Calculated properties

Within PBE, a sheet of H2ZnO2 (under an in-plane biaxial strain of +2%) is found to have an electron affinity of 1.6 eV.
A sheet of WSe2 (keeping the WS2 lattice) was studied in PBE, where its electron affinity equals 3.5 eV.